crystal	symmetry	system	method	remark	result
Al3Zr	I4/mmm	interstitial C next to a vacancy of Al, vacancy on the 4c Al site, D023 structure	r2SCAN	not checked against measurements	formation energy relative to the most stable C site in the extreme Al-rich limit, where a native defect has zero formation energy 1.77 eV; formation energy relative to the most stable C site in the extreme Zr-rich limit, where a native defect has zero formation energy 0.73 eV; relative formation energy of C (most stable site = 0) at chemical potentials midway between the two limits 1.20 eV
PdSi	Pnma	interstitial C next to a vacancy of Si	RPBE	not checked against measurements; a lower pair with a displaced host atom isn't counted; only metastable, as the same atoms are lower as a pair	formation energy relative to the most stable C site in the extreme Pd-rich limit, where a native defect has zero formation energy 0.21 eV; formation energy relative to the most stable C site in the extreme Si-rich limit, where a native defect has zero formation energy 2.90 eV; relative formation energy of C (most stable site = 0) at chemical potentials midway between the two limits 1.56 eV
intermetallic Al3Hf	I4/mmm	carbon–vacancy complex (C_i–V_Al), vacancy on the 4d Al site, in a hole beside the vacant site, D022 structure	r2SCAN	not checked against measurements	formation energy relative to the most stable C site in the extreme Al-rich limit, where a native defect has zero formation energy 2.48 eV; formation energy relative to the most stable C site in the extreme Hf-rich limit, where a native defect has zero formation energy 1.68 eV; relative formation energy of C (most stable site = 0) at chemical potentials midway between the two limits 2.08 eV